First-principles data

With ωB97X-D3(BJ), we obtain for the gas-phase reaction Al(CH3CH(CH3)O)(CH3)2 + cyclo[OSiH2OSiH2] → Al(OSiH2OSiH2CH3)(CH3CH(CH3)O)(CH3) (second reactant: a molecular model of a siloxane ring of two Si; surface modeled: silica) (remark: the new group bends back onto the metal, which a surface may not allow) an Al–C distance in the product (broken bond) of 4.10 Å, a Mayer bond order (MBO) of the cleaved Al–C bond in the product of 0.00, a d(Al–O) of the new bond in the product of 1.72 Å, a Mayer bond order between the newly bonded Al and O atoms in the product of 1.03, a d(Si–C) of the new bond in the product of 1.85 Å and a Mayer bond order between the newly bonded Si and C atoms in the product of 1.17.